Calculations on MgZr4Co5 (#123) with r2SCAN with spin–orbit coupling yield a magnetic anisotropy constant K of 0.0086 MJ/m³ and a magnetocrystalline anisotropy energy of 0.0017 meV per magnetic atom.
With r2SCAN+rVV10, we obtain for CePuPBr2 (#156) a reflectance at 450 nm of 22 %, a reflectance at 550 nm of 18 %, a reflectance at 633 nm of 16 % and a reflectance at 650 nm of 15 %.
With r2SCAN with HSE06 band edges, we obtain for antisite tantalum on the vanadium sublattice in TaVO5 (#14) (site 4e at 0.35 0.24 0.91, in the growth that favours it most) a midgap formation energy of 0.69 eV.
With r2SCAN with HSE06 band edges, we obtain for V on Te's site in LiVO2(TeO3) (P212121) a charge-state transition level (0/1+) referenced to the VBM of 2.57 eV, a charge-state transition level (0/1+) under the CBM of 1.45 eV, a charge-state transition level (1-/0) referenced to the VBM of 2.86 eV and a charge-state transition level (1-/0) under the CBM of 1.16 eV.